Simulation summary

Formula; Symmetry; Case; Theory; Remark; Result; observed
Ca2Pd2Ga intermetallic; C2/c, no. 15; -; PBEsol; -; ΔE_f -0.76 eV atom⁻¹; -
Pb2Cl5F; I4mm, no. 107; -; PBEsol; -; calculated energy band gap 0.88 eV; -
ZrTi4Ir intermetallic; C2/m, no. 12; (010) surface, t_film = 6.7 Å; SG4; -; work function 4.17 eV; -
NbVRu2 intermetallic; P4/mmm, no. 123; (110) surface, t_film = 6.2 Å; LDA; -; density of electronic states g(E) within roughly 0.2 eV on either side of the Fermi level 1.030 states/eV per atom; -
Pt7Ag5 intermetallic; C2/m, no. 12; neutral Ag vacancy (V_Ag) (site 3 of 3), 36-atom supercell, Ag-rich conditions; r²SCAN+rVV10; -; defect formation energy 1.05 eV; -
Rh2PtIn intermetallic; I4/mmm, no. 139; -; PET-OMAD-S (machine-learned potential); -; lowest ω_opt(Γ) (< 0 if imaginary) 129.2 cm-1; -
Ca2Pd3Sn2; R3m; neutral Ca vacancy (13-fold site), 28-atom cell; vdW-DF-C09; doubtful: the cell, or its vacuum, may be too small for this result; density of electronic states g(E) within roughly 0.4 eV on either side of the Fermi level 0.549 states/eV per atom; -
Ni5GeAs; P4/mmm, no. 123; neutral Ge vacancy (V_Ge), cell size N_atoms = 28; r²SCAN; doubtful: the average over energy may be far from the value at the Fermi level itself, and can even change the other way; density of electronic states g(E) within roughly 0.4 eV on either side of the Fermi level 0.537 states/eV per atom; -
Al5P2As3; C2; (100) surface, 4.4 Å film; PBEsol; doubtful: the gap is so narrow that the bands may be crossed or inverted; calculated energy band gap 0.06 eV; -
CeOBiS2; P4/nmm, no. 129; -; MACE-MPA-0 (machine-learned potential); -; mean atomic volume 22.0 Å³ per atom; -
Ti4RuCoCu2 intermetallic; P4mm, no. 99; -; PBEsol; -; ΔE_f -0.17 eV atom⁻¹; -
platinum tin antimonide Pt7SnSb2; I4/mmm, no. 139; (100) surface, t_film = 5.9 Å; rev-vdW-DF2; -; work function 4.80 eV; -
A15 Cr3Rh; -; Be substitutional on Cr (Be_Cr), on 1 of 24 sublattice sites; r²SCAN; doubtful; "density of electronic states g(E) within roughly 0.4 eV on either side of the Fermi level 0.912 states/eV per atom; spin polarisation near the Fermi level 4.16 %; total spin magnetic moment of the cell 5.069 μ_B; largest local magnetic moment (spin contribution) 2.828 μ_B"; -
5H-CaAlSi; -; Ti substitutional on Ca (Ti_Ca) (site 3 of 3), on 1 of 15 sublattice sites; vdW-DF2; -; density of electronic states g(E) within roughly 0.4 eV on either side of the Fermi level 0.345 states/eV per atom; -
LaAu2GaSn intermetallic; P4/nmm, no. 129; -; LDA; doubtful: it includes the strain energy of another functional's geometry; ΔE_f -0.69 eV atom⁻¹; -
BiTeS2O; P4/nmm, no. 129; neutral antisite Te on the Bi sublattice (Te_Bi), cell size N_atoms = 40; PBEsol; -; density of electronic states g(E) within roughly 0.4 eV on either side of the Fermi level 0.180 states/eV per atom; -
TiCoSn intermetallic; P63/mmc, no. 194; neutral Co vacancy (V_Co), cell size N_atoms = 36; r²SCAN; -; "average outward displacement of the defect's nearest neighbors 0.024 Å; maximum host-atom displacement 0.153 Å"; -
ZnTe; P63mc; (10-10) surface, 11.1 Å film; LDA; -; ionisation energy 5.28 eV; ZnTe (cubic): ionisation energy 5.76 eV (298 K, photoelectric threshold)
Cd2GeSe4; I-42m, no. 121; -; SCAN+rVV10; -; hole effective mass (harmonic mean over directions) 0.751 mₑ; -
Nb5In intermetallic; P4/mmm, no. 123; (101) surface, t_film = 9.6 Å; PBEsol; -; work function 3.65 eV; -
ScAsTe; -; (010)-cut slab, thickness ≈ 8 Å, indices referred to the ordered cell, Sb substituted for the outermost As; r²SCAN; -; density of electronic states g(E) within roughly 0.2 eV on either side of the Fermi level 0.741 states/eV per atom; -
La2AgBi intermetallic; P4/mmm, no. 123; neutral antisite Ag on the La sublattice (Ag_La), 32-atom host supercell, chemical potentials taken from the elemental phases; HSE06; doubtful: it includes the strain energy of another functional's geometry; defect formation energy 1.24 eV; -
Sc2Pt2Ga intermetallic; Immm, no. 71; -; HSE06; doubtful: it includes the strain energy of another functional's geometry; ΔE_f -1.24 eV atom⁻¹; -
BaPt2Cd4 intermetallic; P42/mnm, no. 136; Hg substitutional on Cd (Hg_Cd), on 1 of 16 sublattice sites; HSE06; -; substitution energy E_sub 0.13 eV; -